Computed values

bare RuAl(110) surface, surface Ru atom (bonded to 6 Al and 4 Ru, and to Cl of the adsorbate; level with the adsorbate-free surface's top heavy atom; one of 3 alike) beside reacted SnCl4 (split into Cl2Sn (on Ru) and 2 × Cl (on Al and Ru)), surface concentration Γ = 1.00 nm⁻² by RPBE ΔSCF on r²SCAN+rVV10 geometries (remark: its lab check passed, but had no case like this; other products may be lower) → Ru 3d5/2 binding energy shift relative to the substrate peak -0.03 eV